First-principles data

According to r2SCAN+rVV10 with HSE06 band edges, RbTmS2(10-14) with a gallium antimonide (110) overlayer (remark: 4f levels left out) has a valence band offset (GaSb relative to RbTmS2) of 1.87 eV and a conduction band offset (GaSb relative to RbTmS2) of -0.697 eV.
According to r2SCAN+rVV10 with HSE06 band edges, I41/amd In2S3(001) on P-4m2 Ga2AsP(001) [zincblende (100)] has a valence band offset (In2S3 relative to Ga2AsP) of -0.589 eV and a conduction band offset (In2S3 relative to Ga2AsP) of -0.418 eV.